Computed values

Crystal  Space group  System  Method  Result
AgTaN2  I-42d  (101) surface  r2SCAN  surface energy 1.83 J/m²
CdZnGe2P4  No. 82  (100) facet  r²SCAN+rVV10  ionization potential 5.22 eV
BaPt2SnBi  No. 11  -  r²SCAN+rVV10  bulk modulus 90 GPa
LaNi2Si  No. 166  (10-17) facet, without spin polarization  r2SCAN  work function 3.12 eV